Simulation summary

We ran PBEsol on the band of the rock of CH3 bonded to Si (mixed with the antisymmetric Si-C stretch of CH3 bonded to Si; the 2nd highest in wavenumber of 3 such; 2 modes per cell) at the reacting site before the step O-SiMe3* + AlCl3 → O-AlCl2* + SiMe3Cl (earlier: SiMe3(NMe2) binds at O-H and loses NMe2 as HNMe2) on hydroxylated (101) face of α-cristobalite SiO₂ with 4.9 OH nm⁻² present as single silanols (1.6 nm² per periodic cell) (remark: such values missed their lab check in r2SCAN+rVV10) and found that its intensity-weighted band centre (harmonic) is 740 cm^-1.